Simulation summary

formula, space group, case, theory, average volume per atom [Å³/atom]
beta-pyrochlore CsW2O6, -, -, MACE-MPA-0 (machine-learned potential), 16.3
rock-salt MgSe, Fm-3m, -, PBEsol, 20.2
BAl2P3, #156, -, MACE-MPA-0 (machine-learned potential), 17.9
Ba2ZrTiO6, #225, -1.5% uniaxial strain along [110], rigid-ion Morse (force field), 13.6